At the r2SCAN+rVV10 level, the etch step F2(g) → 2 F (together on the site's own Ge), with the surface's Ge-Ge (the named bond) and Ge-F parted, and Ge-F formed (the first reaction of F2 near the Ge-Ge back bond of (*Ge)(*GeH)2GeF) on Ge(110):H (1 H per top Ge) (cell area 1.36 nm²) shows an outward dipole moment of the cell with the products adsorbed, relative to the unreacted surface of -0.38 e Å. According to r2SCAN+rVV10, the etch step (*O)3Si(OH) + HF(g) + NH3(g) → (*O)3SiF + H2O(g) + NH3(g) (HF replacing OH, with NH3 as the proton's relay) on low quartz SiO2(10-10) with 7.6 vicinal silanols per square nanometre (cell area 1.31 nm²) (remark: the saddle covers only a later part of the step) has a difference in outward supercell dipole between the transition state and the starting surface (TS minus surface) of 0.83 e Å. According to r2SCAN+rVV10, the reaction O-H* + O-Sn(NMe2)3* → (O)2Sn(NMe2)2* + HNMe2 (later ligand exchange; following O-H* + Sn(NMe2)4 → O-Sn(NMe2)3* + HNMe2; the grafted Sn is bonded to one O of the surface) on OH-functionalized Si(100)-(2×1) with one OH/H pair on each dimer, identically oriented throughout the row (cell area 1.18 nm²) (remark: may be largely strain) has a change in slab dipole per cell along the outward normal from before to after the step, once any volatile product has left of -0.08 e Å. At the r2SCAN+rVV10 level, the etch step *Zr + *OH + HI(g) → *Zr-I + H2O(g) (HI turning OH into H2O) on hydroxylated monoclinic ZrO2(-111) with terminal OH at 2.3, bridging OH at 2.3 and H2O at 2.3 per nm² (cell area 1.33 nm²) shows a dipole moment change Δμz per cell (z pointing out of the surface, after minus before the step, any volatile product removed) of -0.31 e Å. According to r2SCAN+rVV10, the reaction Ta-N-H* + AlMe3 → Ta-N-AlMe2* + CH4 (next cycle's ligand exchange; following N-H* + TaCl5 → N-TaCl4* + HCl and then N-TaCl4* + NH3 → N-TaCl3(NH2)* + HCl and then N-TaCl3(NH2)* + NH3 → N-TaCl2(NH2)2* + HCl and then N-TaCl2(NH2)2* + NH3 → N-TaCl(NH2)3* + HCl and then N-TaCl(NH2)3* + NH3 → N-Ta(NH2)4* + HCl; the grafted Ta is bonded to one NH of the surface) on β-Si3N4(0001) with 6.0 NH2 and 6.0 NH per nm² (1.50 nm² cell) has a change in slab dipole per cell along the outward normal from before to after the step, once any volatile product has left of -0.68 e Å. At the r2SCAN+rVV10 level, the etch step *OH + *OH → *O + H2O(g) (H2O forming from OH and a neighbouring OH; once the site has reacted with 2 HBr) on bare (10-10)-oriented wurtzite ZnO surface (cell area 1.34 nm²) shows a difference in outward supercell dipole between the transition state and the starting surface (TS minus surface) of -0.12 e Å, an E_HOMO of the reacted slab (E_vac = 0, any gas product removed) of -6.16 eV, a slab LUMO energy vs. vacuum after reaction, with any gas-phase product removed of -4.90 eV and a dipole moment change Δμz per cell (z pointing out of the surface, after minus before the step, any volatile product removed) of -0.07 e Å. At the r2SCAN+rVV10 level, a neutral In atom on Si's site in 2×1-reconstructed, hydrogen-passivated silicon (001) surface under −3.0% epitaxial strain (cell area 2.22 nm²) shows a change in the cell's outward dipole (with In in the top atomic layer, from the slab with In in the ninth atomic layer) of -0.12 e Å, a change in the cell's outward dipole (with In in the second atomic layer, from the slab with In in the ninth atomic layer) of 0.03 e Å, a change in the cell's outward dipole (with In in the third atomic layer (between the dimer rows), from the slab with In in the ninth atomic layer) of -0.07 e Å, a change in the cell's outward dipole (with In in the third atomic layer (under a dimer row), from the slab with In in the ninth atomic layer) of -0.16 e Å, a change in the cell's outward dipole (with In in the fourth atomic layer (between the dimer rows), from the slab with In in the ninth atomic layer) of 0.09 e Å and a change in the cell's outward dipole (with In in the fourth atomic layer (under a dimer row), from the slab with In in the ninth atomic layer) of -0.01 e Å. At the r2SCAN+rVV10 level, the reaction SbH* → Sb* + H* (decomposition of an adsorbed fragment; the group's H moves to a surface Ge atom that is bonded to its site) bridging neighbouring atoms of two dimers in one row (Ge and Ge) on otherwise clean Si(001)-2×1, with its top layer of Ge (2.36 nm² cell) shows a transition-state shift in the cell's outward dipole with respect to the surface before the reaction step of 0.02 e Å, a Hirshfeld charge Q_Hirsh (reacting Ge, TS) of 0.07 e, a Hirshfeld charge Q_Hirsh (reacting Sb, TS) of 0.18 e and a Hirshfeld charge Q_Hirsh (reacting H, TS) of -0.07 e. According to r2SCAN+rVV10, the etch step (*As)2(*AsF)GaF → the surface without it + GaF(g) (GaF leaving; once the site has reacted with 1 F2) on clean (110) facet of GaAs (cell area 1.35 nm²) (remark: a structure isn't fully relaxed; it's only for a move to another site; the saddle may be that of another motion) has a difference in outward supercell dipole between the transition state and the starting surface (TS minus surface) of 0.09 e Å. At the r2SCAN+rVV10 level, the reaction N-H* + TiCl4 → N-TiCl3* + HCl (first ligand exchange) on (10-10) surface of GaN with one NH2 group on each outermost gallium atom and one hydrogen atom on each outermost nitrogen atom (cell area 0.99 nm²) shows a change in slab dipole per cell along the outward normal from before to after the step, once any volatile product has left of -0.83 e Å. At the r2SCAN+rVV10 level, the reaction O-H* + InMe2(dmp) → O-InMe(dmp)* + CH4 (first ligand exchange; dmp = 3-dimethylaminopropyl) on hydroxylated α-Al2O3(0001) surface bearing 15.3 bridging OH per nm² (cell area 1.37 nm²) shows a change in slab dipole per cell along the outward normal from before to after the step, once any volatile product has left of 0.05 e Å. At the r2SCAN+rVV10 level, the reaction O-TiCl3* + H2O → O-TiCl2(OH)* + HCl (co-reactant's ligand exchange; following O-H* + TiCl4 → O-TiCl3* + HCl; the grafted Ti is bonded to two O of the surface) on hydroxylated HfO2(-111) of the monoclinic phase, with 2.3 terminal and 2.3 bridging OH groups per nm² (cell area 1.31 nm²) shows a change in slab dipole per cell along the outward normal from before to after the step, once any volatile product has left of 0.49 e Å. According to r2SCAN+rVV10, the etch step *Ga + *AsH2 + HBr(g) → *Ga-Br + AsH3(g) (HBr turning AsH2 into AsH3, with its Br going to Ga; once the site has reacted with 2 HBr) on bare In0.5Ga0.5As(110) (1.46 nm² cell) (remark: the alloy is an ordered stand-in) has a difference in outward supercell dipole between the transition state and the starting surface (TS minus surface) of -0.07 e Å and a dipole moment change Δμz per cell (z pointing out of the surface, after minus before the step, any volatile product removed) of -0.21 e Å.